Computed values

## H-transfer step from adsorbed C2H5 to the Ir(211) surface, C2H5* → CH3CH* + H*
harmonic transition-state theory on r2SCAN+rVV10//rev-vdW-DF2 results
remark: the same calculation in rev-vdW-DF2 missed its lab check on barriers
log10 of the forward rate constant in s⁻¹ at 200 °C: 12.6
log10 of the forward rate constant in s⁻¹ at 300 °C: 12.7
log10 of the forward rate constant in s⁻¹ at 400 °C: 12.8
300 °C reverse rate constant per site at unit coverages, log10(k/s⁻¹): 7.0